Formula & Space group & System & Method & Ground-state partial charge on tin from Bader analysis [e] & Bader charge difference Δq of Sn (defective minus pristine crystal) [e] \\
\hline
rutile SnO2 & P42/mnm & F on O's site next to a vacancy of Sn, charge -3, atom: Sn with 5 O at 1.93 to 2.11 Å and 1 F at 2.08 Å, 2.1 Å from the defect & DFT (r2SCAN) & 2.58 & 0.00 \\